Simulation summary

r²SCAN+D4 predicts that a neutral Cd vacancy (site 1 of 3) in Rb2Cd5As4 (Cmcm) (44-atom cell) has a calculated largest energy gap near the Fermi level of 0.254 eV and a calculated energy gap between occupied and unoccupied states of 0.000 eV.
PBEsol predicts that a tungsten dopant on a hafnium site in tetragonal Al1 Ge4 Hf2 (P-4m2) (site fraction 1/8) has a substitutional energy of 2.1 eV.
EAM (force field) predicts that orthorhombic Pt1 Zr5 (Cmmm) (remark: doubtful: it relaxed to a cell whose proportions differ from the given one's by over 8%) has a Hill-averaged shear modulus GH of 23.30 GPa, a Young's modulus E in the Hill approximation of 65.36 GPa, a highest Γ-point phonon frequency of the simulation cell of 210.0 cm⁻¹, a VRH Poisson's ratio of 0.403, a vL (polycrystal) of 4.187 km s⁻¹ and a shear sound speed (polycrystalline) of 1.690 km s⁻¹.
LDA predicts that trigonal F6 Pd1 Tl2 (P-3m1) has a volume of 14 Å³/atom.
r²SCAN+rVV10 predicts that tetragonal Co2 Pd1 Sc3(1 1 0) (P4/mmm) (8.9 Å thin film) has an E_vac − EF of 4.0 eV.
HSE06 gives cubic Ag1 Cu1 Sc1 Y1(1 1 0) (F-43m) (4.8 Å thin film) a calculated band gap of 0.0 eV.
r²SCAN gives a tin dopant on an antimony site (next to 1 Ga and 3 In) in trigonal As1 Ga2 In1 Sb2 (P3m1) (site fraction 1/8) a cell parameter a of 4.302 angstrom, a lattice parameter c of 10.78 angstrom, a mean distance between the dopant and its 4 nearest neighbours of 2.713 angstrom and a lattice volume change on a per-atom basis of -0.444 %.
MEAM (force field) predicts that monoclinic Co1 Fe1 Ni10 (C2/m) has a volume of 11 Å³/atom.